Formula  Space group  System  Theory  Remark  Result  observed
CuBiOTe  P4/nmm  (100) surface, 4.1-Å-thick slab  r²SCAN  -  ionization potential (IP) 3.85 eV  -
MgFe2O3  -  (001) film, about 13 Å thick, with Mn for the outermost Fe  GGA-PBEsol  -  spin polarization ratio near the Fermi energy -55.48 %  -
GaAl2P2As  Cm  -  LAK  doubtful  me* 0.38 m_e  -
C49 TiSi2  -  (001) surface, 7.1-Å-thick slab  DFT-LDA  -  WF 4.66 eV  TiSi2 (Fddd): work function = 3.95 eV
CsRbTiF6  P3m1  (11-20) surface, 9.1-Å-thick slab  GGA-PBE  -  conduction band minimum below the vacuum level 3.43 eV  -
BN  P-6m2  sheet, 2 layers  rVV10  doubtful  ionization potential (IP) 5.89 eV  -
NbCoPb  F-43m  -  GGA-PBE  -  compression modulus 146 GPa  -
HfTiSe2Te2  Pm  atomically thin sheet, 2L  r2SCAN+rVV10  doubtful  WF 5.06 eV  -
TaMo3S8  P-6m2  -  GFN1-xTB (tight binding)  doubtful: it relaxed to a cell whose proportions differ from the given one's by over 8%  near-Fermi-level density of states (DOS, window half-width ≈ 0.4 eV) 0.222 states/eV per atom  -
TiTaRu2  Fm-3m  (110) surface, 4.4-Å-thick slab  LDA (VWN)  doubtful  near-Fermi-level density of states (DOS, window half-width ≈ 0.2 eV) 0.801 states/eV per atom  -
TiSiN2O  P2_1  -  GGA-PBE  -  average nearest-neighbor distance around Ti (CN = 4) 1.897 Å  -
MnCoPtNi  -  (110)-oriented film, thickness: approx. 8 Å, indexing: ordered cell, substitution: Cu for outermost Mn  r²SCAN  -  magnetization M 1.25 μB/atom  -